First-principles data

Within HSE06, MgPd3Au3(10-11) in P6_3/m, hexagonal (7.6 Å thick) (remark: doubtful: it includes the strain energy of another functional's geometry) is found to have a surface energy γ of 1.35 J/m2.

The (100) surface of Mg2Cd3Te5 in Imm2 (6.9 Å film) was studied in WC (remark: doubtful: it includes the strain energy of another functional's geometry), where its surface energy γ equals 0.37 J/m2.

Within HISS, RhIr2Te6(1 0 0) in C2/m, monoclinic (10.0 Å thick) (remark: doubtful: it includes the strain energy of another functional's geometry) is found to have a surface energy γ of 0.72 J/m2.

Within MACE-MPA-0 (machine-learned potential), the (100) surface of In8Sn3 in C2/m (15.3 Å film) is found to have a surface energy γ of 0.33 J/m2.

Within HSE06, the (11-20) surface of Sc4Zn3Al in R-3m (4.7 Å film) (remark: doubtful: it includes the strain energy of another functional's geometry) is found to have a surface energy γ of 1.47 J/m2.

Within r2SCAN+SOC, Ag5Sn(0 1 0) in C2/m, monoclinic (8.8 Å thick) (remark: doubtful: it includes the strain energy of another functional's geometry) is found to have a surface energy γ of 0.92 J/m2.

BaCu2Si(1 0 0) in Pmmn, orthorhombic (4.2 Å thick) was studied in HSE06 (remark: doubtful: it includes the strain energy of another functional's geometry), where its surface energy γ equals 0.83 J/m2.

Na5InO4(0 0 1) in Pmmn, orthorhombic (10.9 Å thick) was studied in MACE-MPA-0 (machine-learned potential), where its surface energy γ equals 0.67 J/m2.

Within N12-SX, KCN(0 0 1) in Pmmn, orthorhombic (15.8 Å thick) (remark: doubtful: it includes the strain energy of another functional's geometry) is found to have a surface energy γ of 0.30 J/m2.

Within PET-OMat-S (machine-learned potential), Ni3InAl2(1 1 0) in P4/mmm, tetragonal (8.3 Å thick) is found to have a surface energy γ of 1.25 J/m2.

The (11-20) surface of Co2PdNi4 in R-3m (6.3 Å film) was studied in EAM (force field), where its surface energy γ equals 1.95 J/m2.

Within HISS, CdZn4S2Te3(0 1 0) in Cm, monoclinic (8.3 Å thick) (remark: doubtful: it includes the strain energy of another functional's geometry) is found to have a surface energy γ of 0.32 J/m2.